DFT results

Task: estimate the DFT-HSE06 result for In on Hf's site near the interface of amorphous HfO2 on amorphous InGaZn4O7 (6.0 Å into the amorphous HfO2 from interface 2, at a site bonded to 6 O) (remark: one site in one model; shallow levels aren't counted).
Answer: stable charge state at the a-InGaZn4O7 VBM 1 e and q at EF = E_CBM of amorphous InGaZn4O7 -1 e